Computed values

We ran r²SCAN on a Zn atom (neighbours O at 1.89 and 1.98 Å; H at 1.69 and 1.73 Å; nearest metal Zn at 2.95 Å; 1.69 Å from the defect) at an O vacancy holding two H (charge 0; as two H on metals; the missing O was bonded to 1 Ga and 2 Zn; nearest metals Zn at 1.7 Å, Ga at 2.2 Å, Zn at 2.6 Å, Zn at 3.3 Å and Ga at 3.7 Å) in a-InGaZnO$_4$ (low density, 5.53 g/cc) (remark: such values missed their lab check; a learned potential made the glass; includes a lasting rearrangement of the glass) and found that its C_Q(⁶⁷Zn) is 16.5 MHz and its quadrupolar asymmetry is 0.57.

We ran LAK on r²SCAN geometries on a Zn atom (bonded to 4 O at 1.99 to 2.04 Å) in non-crystalline In–Ga–Zn oxide with [In]:[Ga]:[Zn] = 1:1:2 (quenched, defect-free, sample ID 3) (remark: such values missed their lab check; a learned potential made the glass) and found that its C_Q(⁶⁷Zn) is 25.0 MHz.

We ran LAK on r²SCAN geometries on a Zn atom (bonded to 4 O at 1.92 to 2.05 Å) in amorphous Ga-Zn-O with Ga:Zn = 1:5 (quenched, defect-free, sample ID 2) (remark: such values missed their lab check; a learned potential made the glass) and found that its C_Q(⁶⁷Zn) is 22.8 MHz.

When a Zn atom (bonded to 4 O; 3.19 Å from the defect) at an O vacancy holding one H (charge +1; as H on metal; the missing O was bonded to 1 In and 3 Zn; nearest metals Zn at 2.0 Å, Zn at 2.0 Å, In at 2.4 Å, Zn at 2.4 Å and Zn at 3.2 Å) in amorphous In-Zn oxide (In:Zn = 1:3) is calculated with r²SCAN (remark: such values missed their lab check; a learned potential made the glass), the C_Q(⁶⁷Zn) is 21.0 MHz and the quadrupolar asymmetry is 0.87.

We ran r²SCAN on a Zn atom (bonded to 4 O at 1.89 to 2.13 Å) in amorphous In-Ga-Zn oxide (In:Ga:Zn = 1:1:4) (defect-free, quenched sample 1) (remark: such values missed their lab check; a learned potential made the glass; the sign means little, as η is near 1) and found that its C_Q(⁶⁷Zn) is -23.8 MHz and its quadrupolar asymmetry is 0.94.

We ran LAK on r²SCAN geometries on a Zn atom (bonded to 4 O at 1.93 to 2.01 Å) in amorphous In-Zn-O with In:Zn = 1:1 (quenched, defect-free, sample ID 3) (remark: such values missed their lab check; a learned potential made the glass) and found that its C_Q(⁶⁷Zn) is -17.3 MHz.

We ran LAK on r²SCAN geometries on a Zn atom (neighbours O at 1.98, 2.07 and 2.14 Å; H at 1.86 Å; nearest metal Ga at 2.50 Å; 1.41 Å from the defect) at an O vacancy holding one H (charge -1; as H on metal; the missing O was bonded to 1 In, 1 Ga and 2 Zn; nearest metals Zn at 1.4 Å, Ga at 1.6 Å, Zn at 2.3 Å, In at 2.4 Å and Ga at 3.4 Å) in amorphous In-Ga-Zn oxide (In:Ga:Zn = 1:3:2) (remark: such values missed their lab check; a learned potential made the glass; it may ionize in a larger cell; metals trap two of the electrons, and in HSE06 such forms are almost never as stable as charge +1; the sign means little, as η is near 1) and found that its C_Q(⁶⁷Zn) is 11.7 MHz and its quadrupolar asymmetry is 0.96.

We ran LAK on r²SCAN geometries on a Zn atom (bonded to 4 O at 1.92 to 2.32 Å) in amorphous Ga-Zn oxide (Ga:Zn = 1:1) (defect-free, quenched sample 2) (remark: such values missed their lab check; a learned potential made the glass) and found that its C_Q(⁶⁷Zn) is 38.3 MHz.

We ran HSE06 on r²SCAN geometries on a Zn atom (bonded to 4 O; 3.67 Å from the defect) at interstitial H (charge +1; as a hydroxyl; nearest metals Zn at 2.2 Å, Ga at 2.5 Å, Ga at 2.8 Å, Zn at 2.8 Å and In at 3.0 Å) in non-crystalline In–Ga–Zn oxide with [In]:[Ga]:[Zn] = 3:1:2 (remark: such values missed their lab check; a learned potential made the glass; the sign means little, as η is near 1) and found that its C_Q(⁶⁷Zn) is 21.6 MHz.

We ran r²SCAN on a Zn atom (bonded to 4 O; 2.98 Å from the defect) at an O vacancy (charge 0; the missing O was bonded to 4 Zn; nearest metals Zn at 1.5 Å, Zn at 1.5 Å, Zn at 1.8 Å, Ga at 2.9 Å and Zn at 3.0 Å) in amorphous Ga-Zn-O with Ga:Zn = 1:2 (remark: such values missed their lab check; a learned potential made the glass) and found that its C_Q(⁶⁷Zn) is 22.8 MHz and its quadrupolar asymmetry is 0.83.

We ran LAK on r²SCAN geometries on a Zn atom (bonded to 4 O and 1 H; to 4 O without the defect; 2.21 Å from the defect) at interstitial H (charge -1; as H on metal; nearest metals In at 1.8 Å, Zn at 2.2 Å, Zn at 2.5 Å, Zn at 3.2 Å and In at 3.3 Å) in non-crystalline In–Ga–Zn oxide with [In]:[Ga]:[Zn] = 5:1:6 (remark: such values missed their lab check; a learned potential made the glass; usually not the lowest form at this charge; the sign means little, as η is near 1) and found that its C_Q(⁶⁷Zn) is 24.0 MHz.

When a Zn atom (bonded to 4 O at 1.83 to 2.10 Å) in non-crystalline In–Ga–Zn oxide with [In]:[Ga]:[Zn] = 1:3:6 (quenched, defect-free, sample ID 4) is calculated with LAK on r²SCAN geometries (remark: such values missed their lab check; a learned potential made the glass), the C_Q(⁶⁷Zn) is -27.8 MHz.